Calculated properties

Q: What does r²SCAN+rVV10 give for the band of the O-H stretch of OH bonded to two Al (one mode per cell) at the reacting site after the step O-SiMe3* + AlMe3 → O-AlMe2* + SiMe4 (earlier: SiMe3(NMe2) binds at O-H and loses NMe2 as HNMe2) on hydroxyl-covered (0001) face of alpha-Al₂O₃ with 15.3 bridged OH groups/nm² (supercell cross-section 1.4 nm²) (remark: the product may have lower forms)?
A: The mean bond length ⟨r⟩ of the stretching bonds is 0.958 Å and the longitudinal interatomic force constant (Cartesian IFC) of the bond is 51.0 eV/Å².